Simulation summary

DFT-PBEsol predicts that ordered Hf0.5Zr0.5O2 (P21) has a mean Zr-site bond distance (CN = 7) of 2.151 Å.
DFT-PBEsol gives ordered Zr0.25Ti0.75Si (Pm) a mean Zr-site bond distance (CN = 7) of 2.696 Å.